formula & space group & case & functional & result & measured \\
\hline
zinc sulphide (ZnS) & P6$_{3}$mc & pressure: 10 GPa & HSE06 hybrid DFT & calculated minimum vertical band gap 3.844 eV & ZnS (zincblende, F-43m) at ambient pressure: band gap = 3.8 eV (direct) \\
Li2TaNbO6 & Imm2 & - & DD-r²SCANH & calculated minimum vertical band gap 4.916 eV & - \\
C$_{4}$H$_{9}$N$_{7}$ & P2$_{1}$/m & - & HSE06+D3(BJ) & calculated minimum vertical band gap 6.734 eV & - \\
CaIn$_{2}$Te$_{4}$ & I422 & under biaxial strain of -4.5% in the (001) plane & DFT-LDA & calculated minimum vertical band gap 0.748 eV & - \\
C$_{22}$H$_{14}$N$_{2}$ & P2$_{1}$/c & pressure: 1.5 GPa & HISS & calculated minimum vertical band gap 2.908 eV & - \\
Ba$_{2}$MgSeO$_{6}$ & Fm$\bar{3}$m & under biaxial strain of +2.4% in the (001) plane & DD-r²SCANH & calculated minimum vertical band gap 3.230 eV; 50th-percentile optical transition energy 11.97 eV & - \\
wurtzite-derived Mg$_{2}$PN$_{3}$ & - & +1.2% strain applied along the [010] axis & RS-DDH & calculated minimum vertical band gap 6.438 eV & - \\
RbYO$_{2}$ & R$\bar{3}$m & +1.12% [11$\bar{2}$0]/[1$\bar{1}$00] shear strain & HSE06@PBE & calculated minimum vertical band gap 5.468 eV & - \\
lead tetrafluoride (PbF$_{4}$) & C2/c & - & GW (G0W0@r²SCAN) & calculated minimum vertical band gap 3.201 eV & - \\
CdGeIn2O5 & P3m1 & on the lattice of CdGeGa2O5 & rev-vdW-DF2 & calculated minimum vertical band gap 1.139 eV & - \\
HfTiSi4C6 & Cm & - & r2SCAN meta-GGA & calculated minimum vertical band gap 0.971 eV & - \\
BeIn$_{2}$SiN$_{4}$ & I$\bar{4}$2m & - & mBJ & calculated minimum vertical band gap 2.272 eV & - \\
ScGaN2 & P-3m1 & - & DFT-LDA & calculated minimum vertical band gap 0.954 eV & - \\
Ba$_{2}$ZnF$_{6}$ & I4/mmm & under biaxial strain of -1% in the (110) plane & r2SCAN meta-GGA & calculated minimum vertical band gap 6.663 eV & - \\
Bi$_{2}$Si$_{2}$O$_{7}$ & C2/m & under biaxial strain of -0.5% in the (001) plane & GW (G0W0@HSE06) & calculated minimum vertical band gap 4.298 eV & - \\
Pb5S3SeTe & R3m & - & HLE17 & calculated minimum vertical band gap 1.205 eV & - \\